Calculated properties

| Crystal | Symmetry | Functional | Remark | Formation energy referenced to the C2 phases of Cu$_2$In$_2$SSe$_3$ and Cu$_2$In$_2$STe$_3$ [meV atom⁻¹] |
|---|---|---|---|---|
| Cu2In2STeSe2 | C2 | DFT-HSE06 | doubtful: it includes the strain energy of another functional's geometry | 5.248 |
| Cu2In2STe2Se | P1 | DFT (LDA) | - | 2.219 |